Q: What does DFT-HSE06 give for Mg8SeSTe6 (Pm) (-2% uniaxial strain along [010]) (remark: without LO-TO splitting)?
A: The highest Γ-point phonon frequency is 315 cm-1.

Q: What does PET-OMat-S (machine-learned potential) give for CuCo2Al3 (P4/mmm) (remark: without LO-TO splitting)?
A: The highest Γ-point phonon frequency is 360 cm-1.

Q: What does PET-OMat-S (machine-learned potential) give for ZnAuSr (Imma) (remark: without LO-TO splitting)?
A: The highest Γ-point phonon frequency is 137 cm-1.

Q: What does DFT-r2SCAN give for AgNi2Ru (R-3m) (on the lattice of CoNi2Ag) (remark: without LO-TO splitting)?
A: The highest Γ-point phonon frequency is 277 cm-1.

Q: What does DFT-PBEsol give for Zr3NbC4 (Pmmm) (remark: without LO-TO splitting)?
A: The highest Γ-point phonon frequency is 654 cm-1.

Task: estimate the DFT-PBEsol result for TiHfZnMgN4 (P2/m) (+1.2% biaxial strain in the (001) plane) (remark: without LO-TO splitting).
Answer: highest Γ-point phonon frequency 673 cm-1

Q: What does DFT-r2SCAN give for ZnNiNa2O4 (P2/m) (-1.2% uniaxial strain along [100]) (remark: without LO-TO splitting)?
A: The highest Γ-point phonon frequency is 561 cm-1.

Q: What does DFT-r2SCAN give for Fe3V (Pm-3m) (+0.5% uniaxial strain along [111]) (remark: doubtful; without LO-TO splitting)?
A: The highest Γ-point phonon frequency is 335 cm-1.